First-principles data

Rb<sub>2</sub>SiCl<sub>6</sub>(111) slab (Fm-3m), against: GaAs
functional: band alignment (HSE06, as a correction to r²SCAN+rVV10)
barrier height for electron injection from GaAs (HSE06): 1.00 eV
hole barrier height Φ<sub>h</sub> from GaAs (HSE06): 1.98 eV
minimum band offset relative to GaAs (HSE06): 1.00 eV